DFT results

isolated slab with 5 metal-atom layers built from bulk P21/c ZrO$_2$ in the ($\bar{1}$11) orientation, substitutional NH on O sites, 2 per side per 44 Å² cell; r2SCAN+rVV10 (remark: not checked against measurements; sensitive to the arrangement of H; the k-mesh can miss a band edge); IP (average of both sides) 5.59 eV; E$_{vac}$ − E$_{CBM}$ averaged over both faces 1.81 eV; calculated electronic band gap (counting any surface states) 3.8 eV
freestanding (011)-oriented Hf$_{0.5}$Zr$_{0.5}$O$_2$ thin film 4 cation layers thick, cut from the ferroelectric orthorhombic Pca2_1 phase, polar axis c, Hf and Zr in alternate planes, 1×2 cell, with 1 × (O²⁻ added on the positive face and O²⁻ taken off on the negative face) per 75 Å² cell, faces named by its polarization as cut; r2SCAN+rVV10 (remark: not checked against measurements; the film left that phase as it relaxed, and what it became depends on the search; the k-mesh can miss a band edge); ionization energy at the positive polar face 6.61 eV; ionization energy of the negative polar surface 5.87 eV; depth of the conduction band minimum below the vacuum level of the positive polar face 2.76 eV; EA of the negatively polarized surface 2.02 eV; calculated electronic band gap (counting any surface states) 3.9 eV
wurtzite AlN (10$\bar{1}$0) slab model (space group P63mc, 6 cation layers, no substrate), 2 adsorbed H$_2$O per face in a 2×1 cell (31 Å²); r2SCAN+rVV10 (remark: not checked against measurements; sensitive to the arrangement of H; the k-mesh can miss a band edge); IP (average of both sides) 6.25 eV; E$_{vac}$ − E$_{CBM}$ averaged over both faces 2.12 eV; calculated electronic band gap (counting any surface states) 4.1 eV
substrate-free alpha-Ga$_2$O$_3$ film (R$\bar{3}$c corundum) with (0001) orientation and 4 layers of cations, hkl relative to a 5.0 Å × 5.0 Å × 13.4 Å cell, unpassivated; HSE06 on r2SCAN+rVV10 geometries (remark: this method missed its lab check; the k-mesh can miss a band edge); mean bulk-based ionization potential (IP) of the top and bottom surfaces 7.79 eV
a free-standing (101) film of 8 cation layers cut from polar orthorhombic (Pca21) HfO2, polar axis c, with 3 × (O replaced by 2 F) on each face per 36 Å² cell; r2SCAN+rVV10 (remark: the same calculation in HSE06 missed its lab check; it may have no barrier to the lower form; only metastable; the k-mesh can miss a band edge); ionisation energy from the bulk band edge (polarisation's positive face) 8.89 eV; IE from the bulk valence band edge (P⁻ face) 10.47 eV
substrate-free alpha-Al$_2$O$_3$ film (R$\bar{3}$c corundum) with (11$\bar{2}$0) orientation and 6 layers of cations, Miller indices referred to a 4.8 × 4.8 × 13.0 Å cell, 2 HF adsorbed per 36 Å² surface cell on each side; r2SCAN+rVV10 (remark: not checked against measurements; sensitive to the arrangement of H; the k-mesh can miss a band edge); IP (average of both sides) 7.81 eV; E$_{vac}$ − E$_{CBM}$ averaged over both faces 1.90 eV; calculated electronic band gap (counting any surface states) 5.9 eV
freestanding (100)-oriented HfO$_2$ thin film 6 cation layers thick, cut from the ferroelectric orthorhombic Pca2_1 phase, polar axis ∥ c, uncapped, 1×2 cell, Hf-site Al doping in the surface cation plane, 2 Al and 1 O vacancy per 51 Å²; r2SCAN+rVV10 (remark: not checked against measurements; the doped film is only metastable; the k-mesh can miss a band edge); ionization energy of the surface near the dopants 7.99 eV; ionization energy at the surface far from the dopants 7.54 eV; surface electron affinity on the side of the slab closer to the dopants 3.83 eV; electron affinity (EA) at the face farther from the dopants 3.37 eV; calculated electronic band gap (counting any surface states) 4.2 eV
a free-standing (10-10) film of 6 cation layers cut from wurtzite (P63mc) ZnO, 2×1 cell, with 1 × (O added as a peroxide) on each face per 34 Å² cell; one-shot HSE06 on r2SCAN+rVV10 orbitals and geometries (remark: not checked against measurements; the k-mesh can miss a band edge); IP (average of both sides) 7.43 eV; E$_{vac}$ − E$_{CBM}$ averaged over both faces 5.42 eV; calculated electronic band gap (counting any surface states) 2.0 eV
self-standing TiO$_2$(100) film of 6 cationic layers derived from the bulk brookite structure, hkl relative to a 9.2 Å × 5.4 Å × 5.1 Å cell, unpassivated; r2SCAN+rVV10 (remark: not checked against measurements; the k-mesh can miss a band edge); IP (average of both sides) 8.10 eV; E$_{vac}$ − E$_{CBM}$ averaged over both faces 5.38 eV; calculated electronic band gap (counting any surface states) 2.7 eV